DFT (r2SCAN) gives an extra Bi atom in organosilicate glass (SiCOH) with two methyl groups to three Si (charge 0, mean over cells' lowest sites) (remark: this method missed its lab check; the glass is a bond-switching model) a distance between Bi and the closest atom of 2.60 Å.